First-principles data

## TiGa2Sn2 in Pmmn
r²SCAN results
ΔEf: -0.21 eV per atom